Computed values

[r2SCAN meta-GGA] copper in Fm3̄m, As on Cu's site at the coherent twin boundary on (111): Bader charge of As at the site nearest the fault plane = -0.38 e, distance between arsenic and its closest atom, for As on the site nearest the fault plane = 2.561 Å, Q_Bader(As), far from the fault = -0.37 e, shortest bond length of As in the bulk-like region away from the fault = 2.56 Å, relaxation volume far from the fault = 5.1 Å3
[r2SCAN meta-GGA] CuAu-I ordered InGaAs₂, vacancy–vacancy defect pair (VAs–VGa), net charge 0 e, In/Ga ordering on alternate (001) planes, unlike the near-random real alloy: average net Bader charge of 2 arsenic atoms at a distance of 4.3 Å from the defect centre = -0.69 e, average net Bader charge of 2 gallium atoms at a distance of 4.3 Å from the defect centre = 0.64 e, average net Bader charge of 2 indium atoms at a distance of 5.1 Å from the defect centre = 0.69 e, q_Bader(Ga) for one atom 5.2 Å from the defect center = 0.65 e, q_Bader(As) for one atom 5.4 Å from the defect center = -0.69 e